First-principles data

SbAsO₄ [P2₁/c] by r2SCAN meta-GGA → net spin moment 0.00 μ_B/atom
CaMn₂F₆ [C2/m] by r2SCAN meta-GGA → volume per atom 12.1 Å³ per atom